First-principles data

r2SCAN gives a freestanding nanowire (growth direction [110], diameter 0.45 nm) of OsAl intermetallic (space group Pm-3m) (5 atoms per repeat, as Al3Os2) (remark: partly reconstructed from the ideal cut; magnetic here, unlike the bulk, perhaps spuriously) a largest atomic magnetic moment of 0.32 μB, a lowest atomic magnetic moment (negative if opposed to the largest) of 0.02 μB and a net sum of the atomic magnetic moments (per 5-atom cell) of 0.53 μB.
PBEsol on rescaled r²SCAN geometries predicts that a free-standing 1.09 nm thick (110) film of TaN (space group Fm-3m) (7 atomic layers) has a largest atomic magnetic moment of 0.20 μB, a lowest atomic magnetic moment (negative if opposed to the largest) of 0.00 μB and a net sum of the atomic magnetic moments (per 14-atom cell) of 0.46 μB.
PBEsol on rescaled r²SCAN geometries predicts that a freestanding nanowire (growth direction [110], diameter 1.21 nm) of Ru2Al3 intermetallic (space group I4/mmm) (37 atoms per repeat, as Al22Ru15) (remark: functionals differ widely on its moments) has a largest atomic magnetic moment of 0.37 μB, a lowest atomic magnetic moment (negative if opposed to the largest) of -0.01 μB and a net sum of the atomic magnetic moments (per 37-atom cell) of 0.70 μB.
RPBE on rescaled r²SCAN geometries predicts that a freestanding nanowire (growth direction [110], diameter 0.65 nm) of ditantalum silicide (Ta2Si) (space group I4/mcm) (18 atoms per repeat, as Ta12Si6) has a largest atomic magnetic moment of 0.22 μB, a lowest atomic magnetic moment (negative if opposed to the largest) of -0.22 μB and a net sum of the atomic magnetic moments (per 18-atom cell) of 0.00 μB.
RPBE on rescaled r²SCAN geometries predicts that a freestanding nanowire (growth direction [2-1-10], diameter 1.16 nm) of titanium (Ti) (space group P6_3/mmc) (18 atoms per repeat) (remark: partly reconstructed from the ideal cut; a lower magnetic state may have been missed) has a largest atomic magnetic moment of 1.05 μB, a lowest atomic magnetic moment (negative if opposed to the largest) of -0.81 μB and a net sum of the atomic magnetic moments (per 18-atom cell) of 3.11 μB.
RPBE on rescaled r²SCAN geometries predicts that a self-supporting film (orientation (110), thickness 0.62 nm) of cobalt monosilicide (CoSi) (space group P2_13) (12 atomic layers, both faces Si-terminated and cut 0.58 Å above the next Co/Si layer, with 3.7 H atoms/nm² adsorbed in an ordered layer on the top face) (remark: functionals differ widely on its moments) has a largest atomic magnetic moment of 0.57 μB, a lowest atomic magnetic moment (negative if opposed to the largest) of -0.01 μB and a net sum of the atomic magnetic moments (per 17-atom cell) of 1.71 μB.
r2SCAN gives mode I cleavage on (100) in magnesium aluminate (MgAl2O4) (space group Fd-3m) (spinel structure, cut between atomic planes 0.90 Å apart, with O outermost on one side and Mg on the other) a largest atomic magnetic moment (at a rigid opening of 3.6 Å) of 0.18 μB.
r2SCAN gives a self-supporting film (orientation (11-20), thickness 1.13 nm) of molybdenum phosphide (MoP) (space group P-6m2) (7 atomic layers, with 5.6 N atoms/nm² adsorbed in an ordered layer on the top face) (remark: magnetic here, unlike the bulk, perhaps spuriously; functionals differ widely on its moments) a largest atomic magnetic moment of 1.36 μB, a lowest atomic magnetic moment (negative if opposed to the largest) of -0.03 μB and a net sum of the atomic magnetic moments (per 15-atom cell) of 1.82 μB.